When gaseous IrCl3(NH2) (name: amidotrichloroiridium) is calculated with G0W0@ωB97X-D3(BJ)//ωB97X-D3(BJ) (remark: not checked against measurements), the binding energy of the occupied level numbered 7 from the HOMO, degenerate sets counted once is 12.2 eV, the binding energy of the occupied level numbered 8 from the HOMO, degenerate sets counted once is 12.2 eV, the binding energy of the occupied level numbered 9 from the HOMO, degenerate sets counted once is 12.6 eV, the binding energy of the occupied level numbered 10 from the HOMO, degenerate sets counted once is 12.6 eV, the binding energy of the occupied level numbered 11 from the HOMO, degenerate sets counted once is 12.9 eV and the binding energy of the occupied level numbered 12 from the HOMO, degenerate sets counted once is 12.9 eV.

When the Sc_{Hf}–W_{Hf} complex in baddeleyite-type HfO2 (charge -1, spin 1, about C1 symmetry, nucleus: W with 7 O at 1.99 to 2.21 Å, part of the defect and with the most spin) is calculated with DD-PBE0 on HSE06 geometries (remark: transition-metal guests' couplings missed their lab check; the orbital term is left out, and may be large; the isotropic part lacks core polarization), the axial hyperfine parameter b for ¹⁸³W (with A∥ = a + 2b) is 10.2 MHz.

We ran RPBE on PBEsol geometries on substitutional Os on the Ag site at the 1/2⟨110⟩ edge dislocation in Ag [Fm-3m] (Burgers vector b = 1/2⟨110⟩, ξ = ⟨112⟩, glide on (111), linear defect density of 1 per 9.9 Å) (remark: the same calculation in r2SCAN missed its lab check) and found that its defect–dislocation interaction energy, with attraction counted as positive is 0.01 eV.

We ran PW6B95-D3(BJ)//ωB97X-D3(BJ) on the gas-phase protolysis Pt(CH3)3Cp + HCl → Pt(CH3)3Cl + CpH (remark: the same calculation in ωB97M-V missed its lab check on transition metals' reaction enthalpies) and found that its ΔHr(T = 298 K) is 43.6 kJ/mol.

We ran r2SCAN on the Sn_{Ga}–V_{Zn} complex in GaInO4Zn [P2/m] (ordered-cation model, N↑ − N↓ equivalent to 1 μB at q = +2 and 0 μB at q = +1) (remark: one charge is never the lowest (negative U); this method missed its lab check) and found that its (2+/1+) double donor level above the valence band is 0.07 eV and its (2+/1+) double donor level below the conduction band is 1.72 eV.

When an ordered monolayer of the alkyne C6H10 (R-C≡CH → RCC* + ½ H2, R = butyl) on pristine (110) face of NiAl is calculated with optB88-vdW on rev-vdW-DF2 geometries (remark: not checked against measurements; a small difference, which magnifies errors), the differential reaction energy per molecule from 3.46 to 4.33 molecules/nm² (negative = favorable) is -2.0 eV.

When the reaction Rh(EtCp)(chd)* → Rh(EtCp)* + chd* on Rh(111) precovered with 7.6 O per nm² (1.57 nm² cell, chd: 1,3-cyclohexadiene) is calculated with harmonic transition-state theory on RPBE//rev-vdW-DF2 (remark: the layer has a lower arrangement that the search missed; counts from the reactant's rearranged layer; the top may be too high, as its layer is in a higher form than the reactant's; the search may have missed a lower arrangement of the layer; any barrier to entering the layer is left out; DFT didn't follow the whole path; may be too fast, as any rise to the separated fragments isn't counted), the common logarithm of the reaction probability per surface collision from the gas phase at 300 °C, layer blocking not included is -20.2.

We ran LDA on tetragonal (P42/nmc) Hf0.5Zr0.5O2 with La on 12.5% of the cation sites and compensating vacancies on 3.12% of the O sites (clamped to the polar phase's (111) plane at +2% biaxial strain, in its own lowest orientation, one quasi-random Hf14Zr14La4O62 cell) (remark: the same calculation in r2SCAN+rVV10 missed its lab check; the polar phase is strongly distorted; the tetragonal cell is distorted, and is tetragonal only on average) and found that its energy difference from the polar Pca2_1 film, E − E_film(Pca2_1) is -46.0 meV per formula unit.

We ran CCSD(T)//ωB97X-D3(BJ) on the ligand redistribution TaH2Br3(g) + AlH3(g) → TaH3Br2(g) + AlH2Br(g) (remark: not checked against measurements; its basis overbinds saddles with such heavy atoms, so the barrier is probably too low) and found that its H(TS) − ΣH(isolated starting reactants) at 298 K for step 1 of 2 on the singlet path is -117.5 kJ/mol.

We ran transition-state theory on PBEsol with r2SCAN+rVV10's prefactor on an isolated Co adatom on Ta(110) with 25% Ag in the top layer (remark: not checked against measurements; functionals disagree on its spin; the added element's arrangement is assumed; the prefactor is assumed, and may be tenfold off) and found that its rate per path of the adatom exchange mechanism with a surface-layer atom at 25 °C is 0.059 s⁻¹, its rate per path of the adatom exchange mechanism with a surface-layer atom at 100 °C is 33 s⁻¹, its rate per path of the adatom exchange mechanism with a surface-layer atom at 250 °C is 46000 s⁻¹ and its rate per path of the adatom exchange mechanism with a surface-layer atom at 400 °C is 2.5e+06 s⁻¹.

We ran r2SCAN+rVV10 on a lone Mn ad-atom on Ni(100) (remark: this method missed its lab check on barriers) and found that its hopping barrier along the easiest diffusion direction is 0.510 eV.

When MoP(PF3)4_ads → MoP(PF3)3_ads + PF3_ads on Mo2N(001) (β phase, Mo/N surface termination) is calculated with optB88-vdW//rev-vdW-DF2 (remark: this method puts whole depositions too far uphill; a pose with a barely broken bond is lower), the reaction energy with each species adsorbed separately is -1.15 eV.

When the OH⁻-mediated cleavage of the Si(CH3)2-O Si-O bond in ring Si(CH3)2O(SiH2O) (low-k organosilicate cluster model), in water (3 additional explicit water molecules, 1 M etchant, direct pathway without adduct formation) is calculated with r2SCAN-D4/SMD//B3LYP-D4 (remark: this method missed its lab check; the change with temperature is unreliable), the log10 of the pseudo-first-order Eyring rate constant per bond in s⁻¹ at 80 °C and 1 mol/L etchant is 6.1.

We ran r2SCAN-D4//ωB97X-D3(BJ) on gaseous Zr(OMe)4(PH3) (name: tetramethoxo(phosphine)zirconium) (remark: not checked against measurements; the ion is at best metastable) and found that its adiabatic electron affinity is -0.10 eV and its vertical detachment energy of the anion is 0.87 eV.

When Ca-substituted wurtzite ZnO (41.7% cation-site substitution) (zero stress, single Zn28Ca20O48 SQS, lowest-energy unconstrained switching path found, 48 f.u. reversed) is calculated with HSE06 on r2SCAN+rVV10 geometries, the calculated band gap Eg (at the transition state) is 3.37 eV.

When Si3H8 adsorbed on Ni/Si-terminated NiSi(111) precovered with 1.7 CH2CHCH2 per nm² (1.16 nm² cell) is calculated with RPBE//rev-vdW-DF2 (remark: the same calculation in rev-vdW-DF2 missed its lab check on clean surfaces), the Ead (negative = bound) is 0.32 eV.